DFT results

PET-OMat-S (machine-learned potential) run on TaWS3Se in P3m1, P at the Se position (next to 3 W), 1 of 6 replaced (remark: doubtful: it includes the strain energy of another functional's geometry) finished: substitution energy E_sub = 0.93 eV